| crystal | symmetry | system | theory | calculated band gap [eV] |
|---|---|---|---|---|
| Mg2Ni4AsP3 | Amm2 | +5.4% shear strain between [100] and [001] | PBEsol+DMFT | 0.00 |